Simulation summary

C substituting for Si close to the interface between Al₂O₃ and 4H-SiC(0001) (Al₂O₃/4H-SiC(0001) (Si face) interface 1, site in the 4H-SiC 4.2 Å from the interface, 4 C neighbours) was studied in HISS (remark: one site in one model; shallow levels aren't counted), where its energetically favoured defect charge q throughout the energy gap of 4H-SiC equals 0.00 e.
Within hybrid DFT (HSE06), Tc_In in InP (spin state with total moment 1 μB for defect charge +1 and 0 μB for defect charge 0) is found to have a mass-weighted atomic displacement between the relaxed +1 and 0 charge states of 1.35 amu^½ Å and a largest shift in atomic position between the relaxed +1 and 0 charge states of 0.04 angstrom.
Within LAK on r2SCAN geometries, an O atom (bonded to 2 Ga and 1 Zn; 2.85 Å from the defect) at an O vacancy holding one H (charge +1; as H on metal; the missing O was bonded to 3 Ga; nearest metals Ga at 1.7 Å, Ga at 2.1 Å, Ga at 3.0 Å, Ga at 3.0 Å and Zn at 3.1 Å) in amorphous Ga-Zn-O with Ga:Zn = 2:1 (remark: such values missed their lab check; a learned potential made the glass) is found to have a C_Q(¹⁷O) of -4.41 MHz.
Ca₂Pt₂Cd (space group No. 71) was studied in r2SCAN with spin–orbit coupling (remark: not checked against measurements), where its areal ballistic conductance for transport normal to the (001) plane equals 0.338 ×10¹⁵ S/m², its areal ballistic conductance for transport normal to the (100) plane equals 0.534 ×10¹⁵ S/m², its areal ballistic conductance for transport normal to the (010) plane equals 0.476 ×10¹⁵ S/m², its areal ballistic conductance for transport normal to the (110) plane equals 0.522 ×10¹⁵ S/m², its areal ballistic conductance for transport normal to the (101) plane equals 0.531 ×10¹⁵ S/m² and its areal ballistic conductance for transport normal to the (011) plane equals 0.446 ×10¹⁵ S/m².
the aqueous-phase Si–N bond cleavage of Si(SiH₃)₃–NHSiH₃ (Si-rich nitride cluster) by OH⁻ ion (3 additional explicit H₂O, etchant at 1 mol L⁻¹, associative reaction path) was studied in LC-ωPBE-D3(BJ)/SMD//B3LYP-D4 (remark: this method missed its lab check; the change with temperature is unreliable; ωB97M-V's Si-N barriers are far below those from measured etch rates), where its base-10 logarithm of the per-bond Eyring rate in s⁻¹ at 80 °C and an etchant concentration of 1 mol L⁻¹ equals 1.5.
A surface Ru atom (bonded to 9 Ru, and to Ru of the adsorbate; 1.2 Å below the adsorbate-free surface's top heavy atom) beside reacted (benzene)(1,3-cyclohexadiene)ruthenium (split into C6H8Ru (on O and Ru) and C6H6 (with no bond to the surface)) on Ru(0001)-(2×2) with 0.25 ML of O in hcp sites (at a coverage of 0.99/nm²) was studied in r2SCAN on r2SCAN+rVV10 geometries (remark: other products may be lower), where its net Bader charge of the ruthenium atom in the ground state equals 0.00 e and its Bader charge on core-ionised Ru, counting the hole's positive charge equals -0.30 e.
Within HSE06 on r2SCAN geometries, an O atom (bonded to 3 Ga; to 2 Ga without the defect; 3.14 Å from the defect) at an O vacancy (charge 0; the missing O was bonded to 3 Ga; nearest metals Ga at 1.4 Å, Ga at 1.7 Å, Ga at 2.3 Å, Ga at 3.0 Å and Ga at 3.6 Å) in amorphous Ga2O3 (remark: such values missed their lab check; a learned potential made the glass) is found to have a C_Q(¹⁷O) of 5.10 MHz.
Within ωB97X-D3(BJ), the gas-phase abstraction reaction of Br atoms with SiH₂I₂ to give SiHI₂ and HBr is found to have a d(Si-H) for the reacting bond of reactant 1 of 1.48 angstrom, a Si-H Mayer BO (reacting bond, reactant 1) of 0.94 and a first reactant's Hirshfeld charge on silicon of 0.24 e.